First-principles data

crystal, system, functional, Mo-H distance at the transition state (a bond that the reaction forms) [Å], Mo-O distance at the transition state (a bond that the reaction breaks) [Å], lower bound on the transition state's imaginary frequency [cm-1], zero-point correction to the transition-state energy (relative to the separated reactants) [eV]
"wurtzite CoO(0001) with 5.7 bridging OH per nm² (a model of cobalt's native oxide), carrying the product of Mo(CO)6 → Mo(CO)5* + CO", "reaction Mo(CO)5* + H2 → Mo(CO)5(H2) (which leaves the surface), simulation cell cross-section 1.40 nm²", r2SCAN+rVV10, 2.46, 3.01, 230, 0.09